compound, space group, functional, remark, highest Γ-point phonon frequency [cm⁻¹]
BiSbSeTe2, Cm, rVV10, without LO-TO splitting, 157
ScAu3, Pmmn, PET-OMat-S (machine-learned potential), without LO-TO splitting, 202
Ti2Pd2GaSb, I-42d, SevenNet-0 (machine-learned potential), without LO-TO splitting, 224
ScMoO4F, C2/m, PBEsol, without LO-TO splitting, 981
GaAlSe3, R3c, SevenNet-0 (machine-learned potential), without LO-TO splitting, 293
RuCo5Ni, R3m, PBEsol, without LO-TO splitting, 284
Sc2Fe3Cu, P6_3/mmc, PBEsol, without LO-TO splitting, 296
NbPtPd4, Cmmm, PBEsol, without LO-TO splitting, 209